Calculated properties

Crystal  Symmetry  Case  Theory  Remark  Result
tetragonal Fe₂B  -  H interstitial defect (Hᵢ)  r2SCAN meta-GGA  -  binding energy of one added H atom -0.52 eV; volume that one added H atom takes up 2.2 Å³; change of the cell's net moment with one H atom added -0.53 μB; net moment lost on adding one H atom 0.53 μB
CaDy₄Pd₂Bi  I4/mcm, #140  H interstitial defect (Hᵢ)  r2SCAN meta-GGA  4f moments left out  binding energy of one added H atom 1.10 eV; volume that one added H atom takes up 0.9 Å³; change of the cell's net moment with one H atom added 0.00 μB
Ac₂Pt  R3̄m, #166  H interstitial defect (Hᵢ)  r2SCAN meta-GGA  -  binding energy of one added H atom 0.67 eV; volume that one added H atom takes up -5.4 Å³; change of the cell's net moment with one H atom added 0.00 μB
ErCu₂Si₂  I4/mmm, #139  H interstitial defect (Hᵢ)  DFT (PBE)  4f moments left out  binding energy of one added H atom -0.85 eV; volume that one added H atom takes up 2.9 Å³; change of the cell's net moment with one H atom added 0.00 μB
WNiSi  Cmcm, #63  H interstitial defect (Hᵢ)  r2SCAN meta-GGA  -  binding energy of one added H atom -0.85 eV; volume that one added H atom takes up 3.0 Å³; change of the cell's net moment with one H atom added 0.00 μB
LaCo₂Ga₈  Pbam, #55  H interstitial defect (Hᵢ)  r2SCAN meta-GGA  -  binding energy of one added H atom -0.52 eV; volume that one added H atom takes up 3.6 Å³; change of the cell's net moment with one H atom added 0.00 μB
CaYNi₄  F4̄3m, #216  H interstitial defect (Hᵢ)  r2SCAN meta-GGA  -  binding energy of one added H atom 0.42 eV; volume that one added H atom takes up 4.8 Å³; change of the cell's net moment with one H atom added -0.73 μB
TaW₂B₄  Immm, #71  H interstitial defect (Hᵢ)  r2SCAN meta-GGA  -  binding energy of one added H atom -1.74 eV; volume that one added H atom takes up 2.9 Å³; change of the cell's net moment with one H atom added 0.00 μB
LaEuAl₄  F4̄3m, #216  H interstitial defect (Hᵢ)  r2SCAN meta-GGA  -  binding energy of one added H atom -0.12 eV; volume that one added H atom takes up 4.0 Å³; change of the cell's net moment with one H atom added 0.11 μB
ZrNiCuSi₂  P4/nmm, #129  H interstitial defect (Hᵢ)  r2SCAN meta-GGA  -  binding energy of one added H atom -0.73 eV; volume that one added H atom takes up 2.2 Å³; change of the cell's net moment with one H atom added 0.00 μB
Sm₆Cu₁₆Al₇  Cm, #8  H interstitial defect (Hᵢ)  r2SCAN meta-GGA  4f moments left out  binding energy of one added H atom 1.24 eV; volume that one added H atom takes up -2.4 Å³; change of the cell's net moment with one H atom added 0.00 μB
ErAlB4  Pbam  interstitial H  BEEF-vdW  4f moments left out  binding energy of one added H atom -1.50 eV; volume that one added H atom takes up 2.9 Å³; change of the cell's net moment with one H atom added 0.00 μB